- alpha-alumina (R-3c), gold interstitial, spin magnetic moments of 0 and 1 μB in charge states +1 and 0, respectively, metastable in charge state +1: r2SCAN (remark: one charge is never the lowest (negative U); such values missed their lab check) emission width at 0 K (electron capture at charge +1) 0.61 eV, emission width at 0 K (hole capture at charge 0) 0.59 eV
- surface reaction NH(ads) → H(ads) + N(ads) on Mo(111): rev-vdW-DF2 (remark: not checked against measurements) reaction energy (each species adsorbed separately) -0.36 eV
- rutile-structured TiO2, (100)-oriented film, in-plane lattice parameters fixed to those of WO2, space group C2: DD-PBE0 on r2SCAN+rVV10 geometries (remark: not checked against measurements; one mode may be slightly unstable) computed band gap 3.4 eV
- the reaction AlCl3F* → AlCl2F* + Cl* on Al/Ir-terminated IrAl(110): optB88-vdW//rev-vdW-DF2 (remark: the same calculation in rev-vdW-DF2 missed its lab check) activation barrier from the adsorbed reactant 0.59 eV
- gaseous CoCp(CO)(N2), name: carbonyl(cyclopentadienyl)(dinitrogen)cobalt: r2SCAN-D4//ωB97X-D3(BJ) (remark: not checked against measurements; the double hybrid and the other functionals disagree; a ground state's spin is unsure) adiabatic ionization energy 7.03 eV, vertical electron affinity 0.33 eV
- amorphous phase of In-Ga-Zn-O with 5:1:6 cation stoichiometry, Zn atom (bonded to 4 O and 1 H; to 5 O without the defect; 1.87 Å from the defect) at an O vacancy holding one H (charge -1; as H on metal; the missing O was bonded to 1 In, 1 Ga and 2 Zn; nearest metals Zn at 2.0 Å, In at 2.1 Å, Zn at 2.3 Å, Ga at 2.4 Å and Zn at 2.9 Å): LAK on r2SCAN geometries (remark: such values missed their lab check; a learned potential made the glass; it may ionize in a larger cell; metals trap two of the electrons, and in HSE06 such forms are almost never as stable as charge +1) quadrupole coupling C_Q of ⁶⁷Zn -13.1 MHz
- aqueous-phase reaction of HF2⁻ with GeH(GeH3)(OH)-GeH3 (Ge cluster model) that breaks the Ge-Ge bond, extra explicit H2O: 3, etchant: 1 mol/L, pathway: direct, no adduct: LC-ωPBE-D3(BJ)/SMD//B3LYP-D4 (remark: this method missed its lab check) Gibbs energy of the reactant complex relative to the separated reactants (25 °C) 25.3 kJ/mol, Gibbs energy of the first transition state relative to the separated reactants (Ge-F forms and Ge-Ge breaks, 25 °C) 136.8 kJ/mol, Gibbs energy of the intermediate relative to the separated reactants (with the bond broken and a new group on the center, 25 °C) 130.8 kJ/mol, Gibbs energy of the second transition state relative to the separated reactants (2 H transfers, 25 °C) 136.1 kJ/mol, Gibbs energy of the product complex relative to the separated reactants (25 °C) 7.6 kJ/mol
- Pb-doped tetragonal (P42/nmc) Hf0.5Zr0.5O2 with Pb on 9.38% of cation sites and compensating vacancies on 4.69% of O sites, cell and ions relaxed to zero stress, single Zr15Hf14Pb3O61 SQS cell: r2SCAN+rVV10 (remark: the tetragonal cell is distorted, and is tetragonal only on average) mean Born effective charge of Pb 3.40 e, mean Born effective charge of Hf 5.29 e, mean Born effective charge of Zr 5.35 e, mean Born effective charge of O -2.70 e
- gas-phase dissociative ionization e⁻ + AlMe2(CF3) → AlMe(CF3)⁺ (rearranged) + CH3 + 2 e⁻: r2SCAN-D4//ωB97X-D3(BJ) (remark: not checked against measurements) thermochemical threshold energy at 0 K 9.26 eV
- pristine W(110), HfCl4 adsorbed on a full inhibitor layer of 1-hexyne (bound by BuCCH → C6H9* + ½ H2; 5.4 per nm²), less one molecule per cell,, surface cell area 1.48 nm², p = 10 Pa: transition-state theory on r2SCAN+rVV10 (remark: not checked against measurements; with estimated vibrations) log10 of the equilibrium fractional coverage by the intact molecule, ignoring reactions (250 °C) -9.6
- the reaction H2O* → OH* + H* on Co/Si-terminated CoSi2(110): r2SCAN+rVV10//rev-vdW-DF2 (remark: not checked against measurements) reaction energy (each species adsorbed separately) -0.90 eV
- amorphous InGaZnO4 with 6.9 OH groups/nm², surface Zn atom (bonded to 5 O; 2.5 Å below the adsorbate-free surface's top heavy atom) beside reacted AlMe3 (split into C2H6Al (on O) and CH3 (on Ga)), 0.86 nm⁻² coverage: r2SCAN+rVV10 (remark: one small patch, and a learned potential made the glass; the surface is metastable, as it has a lower form; other products may be lower) shortest bond length Zn-O 1.91 Å, longest bond length Zn-O 2.21 Å
- LuRuGe (Pnma), r²SCAN geometry, b < a < c setting: HSE06 + Boltzmann transport with a constant mean free path (remark: the same calculation in r2SCAN missed its lab check; so anisotropic that a polycrystal's value can lie far from the mean) ordinary weak-field Hall coefficient at 295 K (negative if electron-like) (field along a) 3.81 ×10⁻¹⁰ m³/C, ordinary weak-field Hall coefficient at 295 K (negative if electron-like) (field along b) 8.90 ×10⁻¹⁰ m³/C, ordinary weak-field Hall coefficient at 295 K (negative if electron-like) (field along c) 4.64 ×10⁻¹⁰ m³/C, ordinary weak-field Hall coefficient at 295 K (negative if electron-like) (averaged over directions) 5.78 ×10⁻¹⁰ m³/C
- amorphous SiO2 with 4.1 OH per nm², reaction O-H* + O-ZnMe* → (O)2Zn* + CH4 (later ligand exchange; following O-H* + ZnMe2 → O-ZnMe* + CH4; the grafted Zn is bonded to one O of the surface), 1.45 nm² cell: r2SCAN+rVV10 (remark: may be largely strain; one patch of a glass that a learned potential made) zero-point correction to the reaction energy (to the separated products) -0.04 eV
- wurtzite GaN with 8.33% Ca and 8.33% Si on the cation sublattice, σ = 0, Ga40Ca4Si4N48 SQS (one configuration), lowest path found for P reversal of 48 f.u., no constraint on the path: LDA (remark: not checked against measurements) switching barrier 96.1 meV per formula unit
- one Y atom on suspended single-layer 1H-MoS2 with one O substituting for S on the upper side: HSE06+rVV10 on r2SCAN+rVV10 geometries (remark: not checked against measurements) barrier to pass through the sheet from where it lands (from above) 4.40 eV, barrier to pass through the sheet from where it lands (from below) 2.82 eV
- cadmium telluride (111) (F-43m), one face of a slab cut with steps, 18.9 Å thick, lateral cell 9.27 by 9.27 Å, included angle 60°, Te lying 1.06 Å under that face's outermost atom: r2SCAN (remark: may depend on the slab's thickness) Bader charge -0.65 e, shortest Te-Cd distance 2.795 Å
- otherwise H-saturated Si(110) surface, band of the bend of H bonded to Ge and Si (the higher in wavenumber of 2 such; one mode per cell) at the reacting site after the step GeH3* → GeH* + H2(g) (at two bonded surface atoms (Si-GeH3 and Si-H)), 1.3 nm² supercell: r2SCAN+rVV10 (remark: the product may have lower forms) harmonic wavenumber 809 cm-1, harmonic wavenumber with D in place of H 573 cm-1
- Ca2MgPt2 (Immm): r2SCAN + spin-orbit coupling (remark: not checked against measurements) ballistic conductance per area (across the (001) plane) 0.362 ×10¹⁵ S/m², ballistic conductance per area (across the (100) plane) 0.494 ×10¹⁵ S/m², ballistic conductance per area (across the (010) plane) 0.516 ×10¹⁵ S/m², ballistic conductance per area (across the (110) plane) 0.511 ×10¹⁵ S/m², ballistic conductance per area (across the (101) plane) 0.497 ×10¹⁵ S/m², ballistic conductance per area (across the (011) plane) 0.488 ×10¹⁵ S/m²
- dimerized Si(100) (2×1) with one Si-H bond on every dimer atom vs. a-SiO2 with [OH] = 4.1 nm⁻², initial uptake of HfI4 with no inhibitor, precursor supplied at 10 Pa: transition-state theory on r2SCAN+rVV10 (no better than guessing on published processes) (remark: this method missed its lab check on sticking probabilities; first steps on ideal surfaces, not a film's selectivity; one patch of a glass that a learned potential made; the limits are for a further step that takes 1 s or no time; the reference surface relaxed to a lower form; the slab has a lower form; this approach missed its lab check on selectivity) lower limit of log10 of the uptake rate on H-terminated Si over that on SiO2 (150 °C) -21.3, lower limit of log10 of the uptake rate on H-terminated Si over that on SiO2 (250 °C) -18.2, lower limit of log10 of the uptake rate on H-terminated Si over that on SiO2 (350 °C) -16.2, upper limit of log10 of the uptake rate on H-terminated Si over that on SiO2 (150 °C) -12.9, upper limit of log10 of the uptake rate on H-terminated Si over that on SiO2 (250 °C) -11.5, upper limit of log10 of the uptake rate on H-terminated Si over that on SiO2 (350 °C) -10.5
- amorphous In-Ga-Zn oxide (In:Ga:Zn = 3:1:2), 17 O atoms (those within 4 Å of the defect) at an O vacancy holding two H (charge 0; as two H on metals; the missing O was bonded to 1 In, 1 Ga and 2 Zn; nearest metals Zn at 1.9 Å, Ga at 1.9 Å, Zn at 2.2 Å, In at 2.8 Å and Ga at 3.4 Å): r2SCAN (remark: not checked against measurements; a learned potential made the glass) mean initial-state O 1s binding-energy shift (relative to the same atoms without the defect) -0.30 eV
- gaseous ScI2, name: scandium diiodide: ωB97M-V without VV10//ωB97X-D3(BJ) (remark: not checked against measurements) mean static electronic polarizability 15.8 Å³
- freestanding (110)-oriented monoclinic HfO2 (P21/c) thin film with a thickness of 8 cation layers, double-sided NH3 adsorption, 3 per side per 38 Å² cell: r2SCAN+rVV10 (remark: not checked against measurements) mean cation Bader charge in cation layer 1 (counted from the surface, mean of both faces) 2.61 e, mean cation Bader charge in cation layer 2 (counted from the surface, mean of both faces) 2.64 e, mean cation Bader charge in cation layer 3 (counted from the surface, mean of both faces) 2.65 e, mean cation Bader charge in cation layer 4 (counted from the surface, mean of both faces) 2.65 e
- amorphous silicon oxyfluoride (SiOF) whose F atomic fraction is 7% (represented by Si36F8O68), reaction Si-O + NH3 → Si-NH2 + H-O of one molecule with one Si-O bond, attack on Si bonded to 4 O, cleaving one typical 1.62 Å bond to O that bridges 2 Si at 142°: PBE0-D3(BJ) on r2SCAN+rVV10 geometries (remark: barely checked against measurements; the glass is a bond-switching model; other bonds change too; probably about 0.2 eV too low, to judge by coupled cluster on molecules; includes the molecule's move from another atom, where it may react more easily) activation barrier (from the molecule's lowest state beside the bond) 1.80 eV
- amorphous silicon oxycarbide with 9% C and no H (modelled as Si42C10O64), reaction Si-O + NH3 → Si-NH2 + H-O of one molecule with one Si-O bond, at one 1.61 Å bond picked as typical, with the attacked Si bonded to 4 O, and the leaving O to 2 Si at an angle of 129° to the bond: r2SCAN+rVV10 (remark: not checked against measurements; the glass is a bond-switching model) energy of the molecule beside the bond before it reacts (relative to the free gas and the empty glass) -0.45 eV
- (100) surface of HfF4, reaction Hf* + 4 F* + 2 CF3COOH(g) → Hf vacancy + HfF2(CF3COO)2(g) + 2 HF(g) at a top Hf atom (originally bonded to 6 F), surface unit cell of 1.52 nm²: r2SCAN+rVV10 (remark: this method missed its lab check on which materials etch) overall reaction energy per atom removed 4.01 eV
- α-PbO2-type TiO2 with 1 Mg for Ti and 2 F for O in 16 formula units, lowest arrangement found, stress-free: HSE06 on r2SCAN+rVV10 geometries (remark: the same calculation in r2SCAN+rVV10 missed its lab check; these methods wrongly put other TiO2 phases below rutile; the α-PbO2-type cell's phonons weren't tested) energy relative to the rutile phase 2.0 meV per formula unit
- 3C-silicon carbide, strontium-for-carbon substitution: r2SCAN unpaired electrons (charge +4) 0.0, unpaired electrons (charge +3) 1, unpaired electrons (charge +2) 0.0, unpaired electrons (charge +1) 1, local moment on the Sr atom (charge +3, in its PAW sphere) 0.04 μB, local moment on the Sr atom (charge +1, in its PAW sphere) 0.18 μB
- gas-phase reaction Sc(nPr)3 → Sc(nPr)2 + nPr: PBE0-D3(BJ) (remark: not checked against measurements) bond dissociation enthalpy at 298 K 277.9 kJ/mol, reaction entropy at 298 K and 1 bar 206 J/(mol K)
- gaseous GaHCl, name: chlorohydridogallium: ωB97M-V//ωB97X-D3(BJ) change in the cation's energy on relaxing from the neutral's geometry -1.19 eV, change in the anion's energy on relaxing from the neutral's geometry -0.52 eV
- amorphous In-Ga-Zn oxide (In:Ga:Zn = 2:2:1), In atom (bonded to 6 O; 3.86 Å from the defect) at interstitial H (charge -1; as H on metal; nearest metals In at 1.9 Å, In at 2.0 Å, Zn at 2.5 Å, Ga at 2.7 Å and Zn at 3.1 Å): LAK on r2SCAN geometries (remark: such values missed their lab check, which had only other elements; a learned potential made the glass; usually not the lowest form at this charge; includes a lasting rearrangement of the glass) quadrupole coupling C_Q of ¹¹⁵In -170 MHz
- 4H-SiC:B (P63mc, [B] = 1.3×10²¹ cm⁻³, 2.78% of Si sites), periodically repeated neutral dopants, h site coordinated by 4 C, r2SCAN lattice constants of the pristine host, site symmetry 3m, no SOC: TASK on r2SCAN geometries (remark: not checked against measurements; another form is close in energy, and other methods may prefer it) band velocity relative to the undoped band's (corrected for the array's band folding, at the Fermi surface) 1.01, spectral weight kept by the unfolded band (at the Fermi surface) 88 %, share of the band on B (at the Fermi surface) 1.9 %, share of the band on the replaced atom before doping (at the Fermi surface) 0.7 %